DFT results

crystal & system & method & remark & result \\
\hline
amorphous Al2O3 with 7.2 OH per nm² & reaction OH* + Hacac → acac* + H2O (Hacac = acetylacetone (enol)), 1.11 nm² cell & rev-vdW-DF2//r2SCAN+rVV10 & r2SCAN+rVV10 missed its lab check on barriers; one patch of a glass that a learned potential made; the slab has a lower form & barrier height measured from the adsorbed state 0.61 eV; transition-state energy relative to the separated reactants -0.66 eV \\
hydroxylated monoclinic HfO2(001) with 7.6 bridging OH/nm² & reaction O-H* + O-MoO2Cl* → (O)2MoO2* + HCl (later ligand exchange; following O-H* + MoO2Cl2 → O-MoO2Cl* + HCl; the grafted Mo is bonded to two O and one OH of the surface), 1.06 nm² cell & rev-vdW-DF2//r2SCAN+rVV10 & r2SCAN+rVV10 missed its lab check on barriers; a lower path may exist; the products lie above the transition state; the saddle covers only part of the step & energy barrier 0.57 eV; energetic span of the reaction path, desorption included (largest rise from any state to a later one) 1.57 eV \\
fluorinated wurtzite ZnO(10-10), with 11.9 F per nm² & ligand transfer F* + Sn(acac)2 → acac* + SnF(acac), which hands acac to a top Zn atom (originally bonded to 4 F and 1 O), 1.34 nm² cell & rev-vdW-DF2//r2SCAN+rVV10 & r2SCAN+rVV10 missed its lab check on barriers; a higher saddle may lie on the way; a lower path may exist; the barrier may be largely the molecule's release from another site; the saddle may be that of another motion; the surface is metastable, as it has a lower form; this method's largest rise lies between other states & barrier height measured from the adsorbed state 0.49 eV; transition-state energy relative to the separated reactants -0.87 eV; activation energy of the reverse reaction, measured from the adsorbed products 0.91 eV \\
SiO2(101) surface (α-cristobalite) bearing 4.9 OH/nm² as single silanols & reaction O-SiMe3* + H2O → O-H* + SiMe3(OH) (inhibitor's displacement; following O-H* + SiMe3(NMe2) → O-SiMe3* + HNMe2; the grafted Si is bonded to one O of the surface), 1.63 nm² cell & ωB97M-V//r2SCAN+rVV10 with a CCSD(T) cluster correction & not checked against measurements & ΔE‡ (from the adsorbed state) 1.80 eV; transition-state energy relative to the separated reactants 1.18 eV; reverse reaction barrier relative to the adsorbed product state 1.47 eV \\
H-covered Si(001)-2×1 & reaction H* + H* → H2(g) (recombinative desorption) with one atom from each of two neighbouring top atoms that aren't dimerised (GeH-H and GeH-H), 2.36 nm² cell & r2SCAN+rVV10 & this method missed its lab check on barriers; a lower path may exist & energy barrier 2.15 eV; reverse reaction barrier relative to the adsorbed product state 2.25 eV \\
Br-terminated Ge(100)-(2×1) (one Br per dimer atom) & etch step (*Ge)2(*GeBr)GeBr + HBr(g) → (*Ge)2GeBr2 + *GeHBr (HBr breaking the Ge-Ge dimer bond), 1.28 nm² cell & HSE06-D3(BJ)//r2SCAN+rVV10 with a ωB97M-V cluster correction & r2SCAN+rVV10 missed its lab check on barriers & barrier height ΔE‡ above the adsorbed pre-reaction complex 2.12 eV; transition-state energy relative to the separated reactants 1.93 eV; backward barrier 1.57 eV; overall forward barrier (maximum energy rise between any two states in reaction order) 2.12 eV \\
bare Ru(0001) slab & reaction C5H7O2* + H2O → Hacac + OH* at a full inhibitor layer of acetylacetone (enol) (bound by Hacac → C5H7O2* + ½ H2; 2.5 per nm²), 1.57 nm² cell & optB88-vdW//r2SCAN+rVV10 & r2SCAN+rVV10 missed its lab check on layers' densities and losses; a higher saddle may lie on the way & barrier height measured from the adsorbed state 0.68 eV; transition-state energy relative to the separated reactants 0.21 eV \\
OH-covered Cu2O(100) (5.6 bridging OH per nm²), a model for native Cu oxide & reaction AlMe2(OiPr) → AlMe(OiPr)* + Me* (AlMe2(OiPr) = isopropoxodimethylaluminium), 1.43 nm² cell & HSE06-D3(BJ)//r2SCAN+rVV10 & r2SCAN+rVV10 missed its lab check on barriers; includes a rearrangement of the surface & barrier height measured from the adsorbed state 1.30 eV \\
a-SiBCN containing 8 at.% H (Si28B24N54C8H10 cell) & reaction Si-N + H2O → Si-OH + H-N of one molecule with one Si-N bond, at one 1.72 Å bond picked as typical, with the attacked Si bonded to 3 N and 1 C, and the leaving N to 1 B and 2 Si at angles of 108° and 117° to the bond & rev-vdW-DF2 on r2SCAN+rVV10 geometries & barely checked against measurements; the glass is a bond-switching model; other bonds change too; this glass's gap and easiest reactions may be those of defects; probably about 0.2 eV too low, to judge by coupled cluster on molecules; includes the molecule's move from another atom, where it may react more easily; the attacked bond doesn't fully break & reaction barrier measured from the molecule's most stable state beside the bond 1.22 eV \\
Cl-covered Si0.75Ge0.25(001)-2×1, coherently strained to Si (−1.0% in-plane strain) & reaction SiCl2(g) + Cl* → SiCl3* (insertion in a surface bond) at a surface Si atom, 2.36 nm² cell & ωB97M-V//r2SCAN+rVV10 & not checked against measurements; one random arrangement of the alloy & ΔE‡ (from the adsorbed state) 0.49 eV; transition-state energy relative to the separated reactants 0.19 eV; reverse activation barrier Ea(rev) 1.69 eV; max(Ej − Ei) over all states i and later states j of the reaction path 0.49 eV \\
hydroxylated anatase TiO2(001), with 4.7 terminal OH per nm² & reaction O-H* + SiCl4 → O-SiCl3* + HCl (first ligand exchange), 1.28 nm² cell & rev-vdW-DF2//r2SCAN+rVV10 & r2SCAN+rVV10 missed its lab check on barriers; a lower path may exist; a more strongly bound state lies off this path; the saddle covers only part of the step & ΔE‡ (from the adsorbed state) 0.73 eV; energetic span of the reaction path, desorption included (largest rise from any state to a later one) 0.73 eV \\
clean (100) surface of TiN & reaction C5H4N* + H2O → pyridine + OH* at a full inhibitor layer of pyridine (bound by pyridine → C5H4N* + ½ H2; 4.5 per nm²), 1.78 nm² cell & rev-vdW-DF2//r2SCAN+rVV10 & r2SCAN+rVV10 missed its lab check on layers' densities and losses & barrier height measured from the adsorbed state 0.25 eV; transition-state energy relative to the separated reactants -0.59 eV; E(adsorbed products) − E(separated reactants) -1.62 eV; net reaction energy with reactants and products at infinite separation -0.56 eV; product desorption energy 1.06 eV \\
bilayer-stepped 4H-SiC(000-1):H surface & reaction Cl(g) + H* → HCl(g) (abstraction by a radical) at a surface Si atom at a step's edge, 2.62 nm² cell & r2SCAN+rVV10 & this method missed its lab check on barriers; a barrierless path may exist; a carrier lies partly on the slab's underside; no saddle was found; the surface has already gained unpaired spins & ΔE‡ (from the adsorbed state) 0.53 eV \\
bare Co(0001) slab & reaction C4H9S* → C4H9* + S* at a full inhibitor layer of butanethiol (bound by BuSH → C4H9S* + ½ H2; 6.1 per nm²), 1.47 nm² cell & rev-vdW-DF2//r2SCAN+rVV10 & r2SCAN+rVV10 missed its lab check on layers' densities and losses; other bonds change too & energy barrier 0.92 eV \\
model native oxide of Mo: a-MoO3, 4.1 OH nm⁻² & reaction OH* + EtOH → OEt* + H2O (EtOH = ethanol), 1.46 nm² cell & r2SCAN+rVV10 & this method missed its lab check on barriers; one patch of a glass that a learned potential made & barrier height measured from the adsorbed state 0.96 eV; transition-state energy relative to the separated reactants -0.20 eV \\
β-ZrF4 (100) surface & ligand transfer F* + HCl → Cl* + HF, which hands Cl to a top Zr atom (originally bonded to 6 F), 1.54 nm² cell & HSE06-D3(BJ)//r2SCAN+rVV10 & r2SCAN+rVV10 missed its lab check on barriers; a barrierless path may exist & barrier height measured from the adsorbed state 0.60 eV; transition-state energy relative to the separated reactants 0.04 eV; activation energy of the reverse reaction, measured from the adsorbed products 0.24 eV; effective barrier including desorption, defined as the largest rise from any state to a later state 0.73 eV \\
bare C54 TiSi2(001) surface & reaction Si(nPr)(OMe)3 → C6H15O3Si* + H* (by C-H scission; Si(nPr)(OMe)3 = trimethoxy(propyl)silane), 1.57 nm² cell & r2SCAN+rVV10 & this method missed its lab check on barriers; a lower, reacted state exists; includes a rearrangement of the surface; the slab has a lower form & barrier height measured from the adsorbed state 1.30 eV \\
adsorbate-free RuAl(110) & etch step CHF3(g) → CHF2 (on 2 Ru) + F (on 1 Al and 1 Ru) (CHF3 breaking its C-F bond), 1.00 nm² cell & r2SCAN+rVV10 & not checked against measurements; a lower path may exist; r2SCAN+rVV10's magnetism here may be an artefact & barrier height measured from the adsorbed state 1.32 eV; transition-state energy relative to the separated reactants 1.07 eV; barrier height for the reverse reaction 2.35 eV; largest cumulative energy rise between any state and a later one on the reaction pathway 1.32 eV \\
bare Mo(110) slab & reaction Ta(NMe2)5 → TaC8H24N4* + C2H6N* (Ta(NMe2)5 = pentakis(dimethylamido)tantalum), 1.12 nm² cell & rev-vdW-DF2//r2SCAN+rVV10 & r2SCAN+rVV10 missed its lab check on barriers; the adsorbed molecule has a nearly broken bond; the saddle may be that of another motion & barrier height measured from the adsorbed state 1.18 eV \\
H-covered Si(001)-2×1 & reaction BCl3(g) + H* → BCl2* + HCl(g) (exchange with a surface group; the two bonds swap partners) at a surface Ge atom next to Ge, 2.36 nm² cell & HSE06-D3(BJ)//r2SCAN+rVV10 & not checked against measurements & ΔE‡ (from the adsorbed state) 1.38 eV; transition-state energy relative to the separated reactants 1.03 eV; reverse reaction barrier relative to the adsorbed product state 0.82 eV; energetic span of the reaction path, desorption included (largest rise from any state to a later one) 1.38 eV \\
adsorbate-free β-Si3N4(0001) & etch step CH2F2(g) → CH2F (on 1 N) + F (on 1 Si) (CH2F2 breaking its C-F bond), 1.50 nm² cell & r2SCAN+rVV10 & not checked against measurements; the surface is metastable, as it has a lower form & barrier height ΔE‡ above the adsorbed pre-reaction complex 0.28 eV; transition-state energy relative to the separated reactants -0.86 eV; backward barrier 2.59 eV \\
silicon-rich a-SiN:H ([H] = 13 at.%, cell composition Si52N56H16) & reaction Si-H + HF → Si-F + H2 of one molecule with one Si-H bond, at the bond with the lowest transition state found & r2SCAN on r2SCAN+rVV10 geometries & barely checked against measurements; the glass is a bond-switching model; probably about 0.2 eV too low, to judge by coupled cluster on molecules & reaction barrier measured from the molecule's most stable state beside the bond 1.11 eV \\
Si4O5N2 in non-crystalline form & reaction Si-N + H2O → Si-OH + H-N of one molecule with one Si-N bond, at the bond with the lowest transition state found & r2SCAN+rVV10 & barely checked against measurements; a learned potential made the glass; probably about 0.2 eV too low, to judge by coupled cluster on molecules; the attacked bond doesn't fully break & reaction barrier measured from the molecule's most stable state beside the bond 0.60 eV \\
amorphous Si2N2O with 1.7 NH2, 3.4 OH and 3.4 NH per nm² & reaction N-H* + AsH3 → N-AsH2* + H2, 1.18 nm² cell & optB88-vdW//r2SCAN+rVV10 & r2SCAN+rVV10 missed its lab check on barriers; its edge-sharing tetrahedra may be unusually reactive; one patch of a glass that a learned potential made; the slab has a lower form & barrier height measured from the adsorbed state 2.06 eV; transition-state energy relative to the separated reactants 1.71 eV \\